{"compound": "triclinic cesium indium bromide (CsInBr3)", "space_group": "P-1, no. 2", "system": "(010)-oriented surface, 7.5 Å film", "method": "PBEsol", "ionization energy [eV]": 5.7}
{"compound": "hexagonal lanthanum titanium aluminum sulfide (La3TiAlS7)", "space_group": "P63, no. 173", "method": "r2SCAN", "a-axis lattice constant [Å]": 10.12, "c-axis lattice parameter [Å]": 6.288}